With r²SCAN, we obtain for monoclinic Cs<sub>2</sub>UO<sub>2</sub>I<sub>4</sub> (space group C2/m) a calculated energy band gap of 1.44 eV.
With HSE06, we obtain for tetragonal RbBH<sub>4</sub> (space group P4<sub>2</sub>/nmc) a calculated minimum direct band gap of 7.27 eV.
Calculations on O1-NiO<sub>2</sub> with r²SCAN+U+rVV10 yield a calculated minimum direct band gap of 1.68 eV.
With r²SCAN, we obtain for AgAlTe2 (space group I-42d) (temperature: 300) a lattice contribution to the thermal conductivity at 300 K, maximized over direction (Boltzmann equation, r2SCAN functional) of 1.64 W m-1 K-1, a lowest directional κ<sub>L</sub> at 300 K (r2SCAN, phonon BTE) of 1.56 W m-1 K-1, a ratio of maximum to minimum directional lattice thermal conductivity at 300 K from the Boltzmann transport equation with the r2SCAN functional of 1.05, an isotope-pure κ<sub>ph</sub> at T = 300 K, averaged over directions (BTE, r2SCAN) of 1.62 W m-1 K-1, a mean fractional phonon linewidth ⟨Γ/ω⟩ at T = 300 K from r²SCAN of 2.5 % and a coherence fraction κ<sub>C</sub>/(κ<sub>P</sub> + κ<sub>C</sub>) at 300 K from r2SCAN BTE calculations of 5 %.